Formula  Space group  System  Functional  Volume [Å³/atom]
Sc16Ge15SiO56  R-3m  -  r²SCAN  10.0
TcAl  Cmmm  spin polarisation off  r²SCAN  14.2